Simulation summary

| Formula | System | Functional | Remark | Result |
|---|---|---|---|---|
| a-SiO₂ (4.1 Si-CH₃/nm²) | S atom (in a molecule with no bond to the surface; bonded to 3 O and C) of intact adsorbed MeSO3H, adsorbed at an areal density of 0.69/nm² | r²SCAN ΔSCF on r²SCAN+rVV10 geometries | not checked against measurements; one small patch, and a learned potential made the glass | S 2p3/2 BE shift relative to S coordinated to 3 O and one C in methanesulfonic acid (MSA) vapor -1.61 eV; initial-state part of the S 2p3/2 shift (relative to S bonded to 3 O and C in gaseous MeSO3H) -0.63 eV; final-state (screening) part of the S 2p3/2 shift (relative to S bonded to 3 O and C in gaseous MeSO3H) -0.98 eV |
| pristine RuAl(110) | S atom (bonded to 2 H, and to 2 Ru of the surface) of intact adsorbed H2S, adsorbed at an areal density of 1.00/nm² | RPBE ΔSCF on r²SCAN+rVV10 geometries | not checked against measurements; at best metastable, as a reacted form is lower | S 2p3/2 CLS relative to S coordinated to 2 H in an isolated H₂S molecule, with the pre-adsorption surface work function added -1.39 eV |
| hydroxylated monoclinic HfO₂(1̄11) surface (2.3 terminal OH/nm², 2.3 bridging OH/nm²) | S atom (bonded to H and C, and to Hf of the surface; donating an H bond to O) of intact adsorbed PhSH, adsorbed at an areal density of 0.76/nm² | PBEsol ΔSCF on r²SCAN+rVV10 geometries | not checked against measurements | core-level S 2p3/2 binding-energy shift (relative to S bonded to H and C in gaseous PhSH) -1.13 eV |
| adsorbate-free Mo (110) facet | S atom (bonded to 4 Mo of the surface) of reacted COS (split into CO (on Mo) and S (on Mo)), adsorbed at an areal density of 0.89/nm² | RPBE ΔSCF on r²SCAN+rVV10 geometries | not checked against measurements; other products may be lower | ΔBE(S 2p3/2) vs. S bonded to C in COS(g) (adsorbate-free surface work function Φ added) -4.43 eV |